According to r2SCAN, BN₃ScY [Imm2, #44] has an electron effective mass of 0.44 m_e.

At the r2SCAN+rVV10 level, B₂GaInN₄ [P3m1, #156] shows an electron effective mass of 0.34 m_e.